Simulation summary

Hf3ZrMo2Si4 in Amm2 by PET-MAD-S 1.6 (machine-learned potential) => formation energy -0.9 eV per atom